Computed values

Within r2SCAN+rVV10, triclinic BaAg2GeTe3S (space group P1, #1) is found to have an electron band mass of 0.46 m0. triclinic C4H10BaN8O6 (space group P-1, #2) was studied in r2SCAN+rVV10, where its average Bader volume of Ba equals 23.7 Å³, its average Bader volume of C equals 6.7 Å³, its average Bader volume of O equals 17.2 Å³, its average Bader volume of N equals 12.6 Å³ and its average Bader volume of H equals 2.8 Å³. Hg3MnS2F6 (space group P-3m1) was studied in r2SCAN+U+rVV10, where its net magnetization equals 0.25 μB/atom. Y2PdGa (space group P4/mmm) was studied in r²SCAN, where its color coordinate L* equals 78, its CIELAB red-green coordinate a* equals -1, its CIELAB b* equals 8 and its CIE 1976 a,b chroma equals 8. Within r²SCAN, monoclinic Ca5Ag5Zn2 (space group C2/m, #12) is found to have an unscreened free-carrier plasma energy ħω_p of 4.09 eV, a minimum unscreened plasma energy over polarizations of 3.44 eV, a lowest volume plasmon energy E_p of 4.16 eV, a width of the transparency window above the plasmon of 0.00 eV, a plasmonic figure of merit −ε′/ε″ at 633 nm of 1.3 and an α_s (opaque sample) of 25 %. ZrNi2Sn2 (space group P4/nmm) was studied in r²SCAN, where its zz component of the Zr electric-field-gradient tensor in its principal axis system equals 3.90 ×10²¹ V/m², its electric field gradient asymmetry η at the zirconium nucleus equals 0.00, its absolute value of eQV_zz/h at the zirconium nucleus equals 16.6 MHz and its highest pure quadrupole resonance frequency of zirconium equals 4.98 MHz. Within r2SCAN+SOC, YP3O9 (space group Cc) is found to have a r²SCAN energy gap with spin-orbit interaction of 6.49 eV. Within r²SCAN, monoclinic Sc8Ni2In (space group C2/m, #12) is found to have an E_f of -0.23 eV per atom. Ag4Au3In2 (space group P-1) was studied in r²SCAN, where its zz component of the In electric-field-gradient tensor in its principal axis system equals 2.66 ×10²¹ V/m², its electric field gradient asymmetry η at the indium nucleus equals 0.58, its absolute value of eQV_zz/h at the indium nucleus equals 49.6 MHz and its highest pure quadrupole resonance frequency of indium equals 8.03 MHz. monoclinic Ba2AgPuO6 (space group C2/m, #12) was studied in r²SCAN, where its hole eff. mass (b direction) equals 2.8 m0, its effective mass of holes at 8° to the c-axis equals 3.5 m0 and its valence-band hole effective mass at an angle of 8° to the reciprocal axis a* equals 6.5 m0. orthorhombic GdCoC2 (space group Amm2, #38) was studied in r²SCAN, where its elastic constant C44 equals 146 GPa, its elastic constant C55 equals 82.6 GPa and its elastic constant C66 equals 83.7 GPa. Within r2SCAN+rVV10, orthorhombic NbI2Br2 (space group Immm, #71) is found to have a hole effective mass along a of 3.5 m0, a hole mass parallel to the c-axis of 12 m0 and a hole eff. mass (b direction) of 29 m0. orthorhombic CaCuMg14O16 (space group Pmmm, #47) was studied in r2SCAN shifted to the HSE06 gap, where its refractive index n (λ → ∞) equals 1.71, its high-frequency dielectric constant equals 2.93, its 589 nm refractive index equals 1.74, its double refraction at long wavelengths equals 0.094, its double refraction for 589 nm light equals 0.128 and its Abbe number V_d equals 31. Within r²SCAN, tetragonal Ca5Pd2Si (space group I4/mcm, #140) is found to have an atomic volume of 26.4 Å3/atom. Within r2SCAN+U+rVV10, monoclinic C6H8FeKN3O10 (space group P2/c, #13) is found to have an electron band mass of 2.90 m0. Within r²SCAN, Pd4Ag3Zn (space group I4/mmm) is found to have a mean imaginary part of the interband dielectric function from 800 to 2500 nm of 23. monoclinic RbPu3F10 (space group C2/m, #12) was studied in r2SCAN+U, where its magnitude of m_s(Pu) with SOC equals 4.24 μB and its spin contribution to the total magnetic moment with SOC equals 14.55 μB per formula unit. orthorhombic Cs5IBr4 (space group Immm, #71) was studied in r2SCAN+rVV10, where its atomic volume equals 49.0 Å3/atom. CsV5Se8 (space group C2/m) was studied in r²SCAN, where its E_f equals -1.08 eV per atom. Within r²SCAN, hexagonal V2Fe3Ge (space group P63/mmc, #194) is found to have a color coordinate L* of 78, a CIELAB red-green coordinate a* of -1, a CIELAB b* of 1 and a CIE 1976 a,b chroma of 1. triclinic C16H26N2O7 (space group P1, #1) was studied in r2SCAN+rVV10, where its elastic constant C45 equals -0.3 GPa, its elastic constant C46 equals -0.5 GPa and its elastic constant C56 equals 0.2 GPa. DyAuPb (space group F-43m) was studied in r²SCAN, where its α_s (opaque sample) equals 47 %, its visible light transmittance of a 10 nm film equals 16 % and its mean imaginary part of the interband dielectric function from 800 to 2500 nm equals 14. Within r²SCAN, hexagonal zirconium monophosphide (space group P63/mmc, #194) is found to have a volume-specific absorption cross-section σ_abs/V of a small sphere in H₂O (400–700 nm) of 17 μm²/μm³ and a volume-specific absorption cross-section σ_abs/V of a small sphere in H₂O (700–1350 nm) of 5.5 μm²/μm³. Within r²SCAN, hexagonal SrAu2Sn (space group P63/mmc, #194) is found to have a ħω_p of 5.49 eV, a root-mean-square Fermi velocity of 8.32 ×10⁵ m/s, an interconnect figure of merit ρλ of 15.0 ×10⁻¹⁶ Ω m², a smallest principal plasma frequency of 2.45 eV, a largest principal plasma frequency of 6.50 eV and a resistivity × MFP along the best axis of 11.0 ×10⁻¹⁶ Ω m². triclinic LaPuN3 (space group P-1, #2) was studied in HSE, where its calculated bandgap energy equals 1.55 eV. Within r²SCAN, Ta2VB6 (space group P6/mmm) is found to have an elastic constant C11 of 651 GPa, an elastic constant C12 of 123 GPa, an elastic constant C13 of 168 GPa, an elastic constant C33 of 396 GPa and an elastic constant C44 of 228 GPa. Within r²SCAN, orthorhombic Rh3B (space group Imm2, #44) is found to have an E_f of -0.17 eV per atom. Within r²SCAN, PbBiOsO6 (space group P-31c) is found to have a T_C of 325 K, a magnetic transition temperature from mean-field theory (MFT) of 438 K, a paramagnetic Curie–Weiss temperature of 438 K and a magnon band width of 337 meV. hexagonal FeCoPt (space group P63/mmc, #194) was studied in r²SCAN, where its magnetic moment on the iron atom equals 3.10 μB, its magnetic moment on the cobalt atom equals 1.93 μB and its magnetic moment on the platinum atom equals 0.38 μB. Within r2SCAN+rVV10 shifted to the HSE06 gap, monoclinic BeICl (space group C2/m, #12) is found to have a direct absorption edge (α = 1 μm⁻¹) of 6.07 eV, a calculated offset of the absorption onset above the band gap of 0.28 eV, a direct absorption edge (α = 10 μm⁻¹) of 6.38 eV, an α_direct at λ = 589 nm of 0.00 per μm and an ideal solar cell efficiency for a 0.5 μm thick absorber with direct absorption only of 0.0 %. tetragonal BaTiNiP2 (space group I-4m2, #119) was studied in r2SCAN+SOC, where its r²SCAN energy gap with spin-orbit interaction equals 0.00 eV. Within r²SCAN, monoclinic Ti4TaMo (space group C2/m, #12) is found to have a maximum local spin magnetic moment μ_spin within a sphere of 0.22 μB.